DFT results

* gaseous ZrF4(NMe3)⁻, doublet, anion of: tetrafluoro(trimethylamine)zirconium: ωB97X-D3(BJ) (remark: the ion is at best metastable) shortest Zr-F distance (center to ligand) 1.995 Å, longest Zr-F distance (center to ligand) 2.046 Å, Zr-N distance 2.574 Å, smallest F-Zr-F angle 94 degrees, largest F-Zr-F angle 152 degrees, smallest F-Zr-N angle 73 degrees
* A15 SbV<sub>3</sub>, r2SCAN-optimized geometry: LAK mean Fermi velocity 2.28 ×10⁵ m/s
* Nb2CS2 (space group R-3m), r2SCAN structure: r²SCAN + Boltzmann transport with a constant mean free path (remark: this method missed its lab check; without dispersion, so weakly bound layers or chains may lie too far apart; the mean Hall coefficient's sign depends on the scattering that is assumed; the bands' parts of the mean Hall coefficient nearly cancel, so unequal scattering could change even its sign; so anisotropic that a polycrystal's value can lie far from the mean) ordinary weak-field Hall coefficient at 295 K (negative if electron-like) (field along a) 1.76 ×10⁻¹⁰ m³/C, ordinary weak-field Hall coefficient at 295 K (negative if electron-like) (field along c) -6.29 ×10⁻¹⁰ m³/C, ordinary weak-field Hall coefficient at 295 K (negative if electron-like) (averaged over directions) -0.924 ×10⁻¹⁰ m³/C
* interstitial H near the interface of Al2O3 on 4H-SiC(0001), 5.2 Å into the 4H-SiC from interface 1, the Si face, (0001), of 4H-SiC against Al2O3, bonded to 1 C + 1 Si at charge +1, bonded to 4 Si at charge -1: HISS (remark: one site in one model; the same calculation in HSE06 missed its lab check) transition level above valence band of 4H-SiC (+1/-1) 2.15 eV
* the gas-phase abstraction Al(CH3)2Cl + CH3 → Al(CH2)(CH3)Cl + CH4: r²SCAN-D4//ωB97X-D3(BJ) reaction enthalpy at 298 K -23.0 kJ/mol
* polar orthorhombic (Pca21) HfO<sub>2</sub> with Y on 6.25% of the cation sites and compensating vacancies on 1.56% of the O sites, with the dopants filling adjacent cation planes in turn, normal to the polar phase's b axis, stress-free Hf<sub>30</sub>Y<sub>2</sub>O<sub>63</sub> supercell, uniform ferroelectric switching through the tetragonal phase: HSE06 on r²SCAN+rVV10 geometries (remark: not checked against measurements) switching barrier 58.3 meV per formula unit
* F<sub>6</sub>Hg<sub>3</sub>Nb (space group #162), r2SCAN-optimized geometry: r²SCAN with spin–orbit coupling (remark: without dispersion, so weakly bound layers or chains may lie too far apart) product ρλ of resistivity and mean free path (constant mean free path, along a) 16.5 ×10⁻¹⁶ Ω m², product ρλ of resistivity and mean free path (constant mean free path, along c) 91000 ×10⁻¹⁶ Ω m², product ρλ of resistivity and mean free path (constant mean free path, from the conductivity's mean over directions) 24.7 ×10⁻¹⁶ Ω m²
* amorphous gallium zinc oxide with an atomic Ga:Zn ratio of 1:5, Zn atom (bonded to 3 O; 2.81 Å from the defect) at an O vacancy (charge 0; the missing O was bonded to 1 Ga and 2 Zn; nearest metals Ga at 1.6 Å, Zn at 1.7 Å, Zn at 2.4 Å, Zn at 2.8 Å and Zn at 2.8 Å): r²SCAN (remark: such values missed their lab check; a learned potential made the glass) quadrupole coupling C_Q of ⁶⁷Zn 48.9 MHz, field-gradient asymmetry η 0.68
* gas-phase ion-pair formation e⁻ + GeMe3(OiPr) → GeMe3⁻ + OiPr⁺ (rearranged) + e⁻: ωB97M-V//ωB97X-D3(BJ) (remark: not checked against measurements) thermochemical threshold energy at 0 K 8.40 eV
* bixbyite In<sub>2</sub>O<sub>3</sub>(111) slab with 13.5 H adatoms per nm² on its originally bare surface, removal of one surface atom as H2O(g), cell area 1.78 nm²: rev-vdW-DF2//r²SCAN+rVV10 (remark: not checked against measurements; a rebuilt layer, which a real surface needn't reach; an upper bound; electrons probably enter the slab's conduction band, so it's sensitive to the cell and method) removal energy (at the easiest site found, with any ligands taken from the surface) 1.12 eV
* bare Ru(0001), reaction Hf(MeCp)2Me(OMe) → Hf(MeCp)2(OMe)* + Me* (Hf(MeCp)2Me(OMe) = methoxo(methyl)bis(methylcyclopentadienyl)hafnium) at a full inhibitor layer of butanethiol (bound by BuSH → C4H9S* + ½ H2; 5.7 per nm²), less one molecule per cell,, 1.57 nm² cell, gas at 10 Pa: transition-state theory on rev-vdW-DF2//r²SCAN+rVV10 (remark: not checked against measurements; from a constrained structure, not a true saddle; with estimated vibrations) log10 of the rate constant of the reaction from the adsorbed state in s⁻¹ (250 °C) -14.9
* Langmuir–Hinshelwood step MoCl<sub>4</sub>* + B* → MoCl<sub>3</sub>* + BCl* on the (110) surface of Mo precovered with 23.2 B per nm², A = 1.12 nm²: harmonic transition-state theory on rev-vdW-DF2 (remark: this method missed its lab check on clean surfaces' barriers; an adsorbed state may be short-lived; the barrier may be too high, as the path starts above the reactants' lowest state; may be too fast, as any rise to the separated fragments isn't counted) log10 of the forward rate constant in s⁻¹ (200 °C, per site at unit coverages) 3.1, log10 of the forward rate constant in s⁻¹ (300 °C, per site at unit coverages) 4.9, log10 of the forward rate constant in s⁻¹ (400 °C, per site at unit coverages) 6.2
* N dangling bond bonded to three Ga in the Al<sub>2</sub>O<sub>3</sub>/Al<sub>0.25</sub>Ga<sub>0.75</sub>N(0001) interfacial region, 1.0 Å into the Al0.25Ga0.75N from interface 2, the N face, (000-1), of Al0.25Ga0.75N against Al2O3, total charge 0, reaction: N-H + H′2 → N-H′ + HH′: HSE (remark: one path at one site in one model; more than one step, with one saddle converged; not checked against measurements) energy of the transition state relative to the neutral passivated site alone and H2 in the gas 2.90 eV
* CF<sub>3</sub>COOH on unpassivated NiSi(010) in Pnma notation (short axis = b), not dissociated, surface concentration 0.89E14 cm-2: vdW-DF2 (remark: not checked against measurements; the thin slab distorts; the surface is metastable, as it has a lower form; at best metastable, as a reacted form is lower in r2SCAN+rVV10) adsorption energy (negative if bound) -1.43 eV
* diffusion of the Co vacancy along the coincidence interface of B20 CoSi(001) with TiN(001), lattices matched 4:9 by surface cells, in-plane rotation 0°, TiN lattice strained to fit by -2.4% and -2.4%: GGA-PBEsol (remark: the same calculation in r2SCAN missed its lab check; an idealized interface; not relaxed in its magnetic state; the interface was relaxed in a higher electronic state) migration barrier (along [100]) 1.89 eV, migration barrier (along [010]) 2.18 eV
* amorphous indium zinc oxide with an atomic In:Zn ratio of 1:2, Zn atom (bonded to 4 O at 1.96 to 2.00 Å) (the highest in coupling of 3 such), defect-free, melt-quenched sample 1: r²SCAN (remark: such values missed their lab check; a learned potential made the glass) quadrupole coupling C_Q of ⁶⁷Zn 22.8 MHz, field-gradient asymmetry η 0.53